[transition-state theory on r2SCAN+rVV10 (no better than guessing on published processes)] bare Mo(110) versus amorphous SiO2 with 4.1 OH per nm², initial uptake of MoCl5 after the inhibitor CF3COOH (100 Pa; a layer with a one-molecule gap in each cell wherever it stays), precursor at 10 Pa (remark: this method missed its lab check on sticking probabilities; first steps on ideal surfaces, not a film's selectivity; one patch of a glass that a learned potential made; the slab has a lower form; this approach missed its lab check on selectivity; uptake on Mo(110) is rough): decadic logarithm of the uptake rate ratio r(Mo(110))/r(SiO2) at 250 °C = 1.0